| compound | case | method | shortest distance from the molecule's Cl to the surface's Ti [Å] | shortest distance from the molecule's O to the surface's Ti [Å] | height of the precursor's Mo above the undisturbed layer's top heavy atom [Å] | net Bader charge of the adsorbed molecule [e] |
|---|---|---|---|---|---|---|
| bare TiN(100) | MoOCl4 adsorbed on a full inhibitor layer of acetic acid (bound by AcOH → C2H3O2* + ½ H2; 5.6 per nm²), less one molecule per cell,, 1.78 nm² cell | r²SCAN+rVV10 | 2.47 | 1.86 | -0.4 | -1.31 |